Crystal; Case; Method; Remark; Result
clean GaAs(001)-(2×4)β2; reaction Zn(C2H5)2(g) → ZnC2H5* + C2H5* (dissociative adsorption) at the two atoms of one dimer (bare As and bare As), top-dimer site, 2.55 nm² simulation cell; transition-state theory on HSE06-D3(BJ)//r2SCAN+rVV10; r2SCAN+rVV10 missed its lab check on barriers; "log10 k (s⁻¹) for barrier crossing from the adsorbed state, 400 °C 3.4; log10 k (s⁻¹) for barrier crossing from the adsorbed state, 550 °C 5.2; log10 k (s⁻¹) for barrier crossing from the adsorbed state, 700 °C 6.4"
hydroxylated α-Al2O3(0001), with 15.3 bridging OH per nm²; "reaction O-Zr(NMe2)3* + H2O → O-Zr(NMe2)2(OH)* + HNMe2 (co-reactant's ligand exchange; following O-H* + Zr(NMe2)4 → O-Zr(NMe2)3* + HNMe2; the grafted Zr is bonded to one O and two OH of the surface), calculated in a cell of 1.37 square nanometers"; transition-state theory on HSE06-D3(BJ)//r2SCAN+rVV10; "r2SCAN+rVV10 missed its lab check on barriers; a lower path may exist"; "log₁₀ of the barrier-crossing rate constant (s⁻¹) from an intermediate at 100 °C 4.4; log₁₀ of the barrier-crossing rate constant (s⁻¹) from an intermediate at 200 °C 6.0; log₁₀ of the barrier-crossing rate constant (s⁻¹) from an intermediate at 300 °C 7.0; log₁₀ of the barrier-crossing rate constant (s⁻¹) from an intermediate at 400 °C 7.6"
amorphous SiO2 with an areal OH density of 4.1 groups/nm²; "reaction O-H* + O-NbCl4* → (O)2NbCl3* + HCl (later ligand exchange; following O-H* + NbCl5 → O-NbCl4* + HCl; the grafted Nb is bonded to one O and one OH of the surface), cell cross-section 1.45 nm² parallel to the surface"; transition-state theory on ωB97M-V//r2SCAN+rVV10 with a CCSD(T) cluster correction; "r2SCAN+rVV10 missed its lab check on barriers; a higher saddle may lie on the way; one patch of a glass that a learned potential made; the products lie above the transition state"; "log10 k (k in s⁻¹) at 100 °C 5.0; log10 k (k in s⁻¹) at 200 °C 6.5; log10 k (k in s⁻¹) at 300 °C 7.5; log10 k (k in s⁻¹) at 400 °C 8.2"
hydrogen-passivated Si(100)-2×1 surface with one H bonded to each dimer Si atom; reaction Si-H* + SiH3Me → Si-SiH2Me* + H2 (ligand exchange on a hydrogen-ended surface), calculated in a cell of 1.18 square nanometers; transition-state theory on HSE06-D3(BJ)//r2SCAN+rVV10 with a CCSD(T) cluster correction; "not checked against measurements; a lower path may exist"; "log10 k for the surface reaction of the adsorbed reactant (k in s⁻¹, 300 °C) -12.3; log10 k for the surface reaction of the adsorbed reactant (k in s⁻¹, 400 °C) -8.8"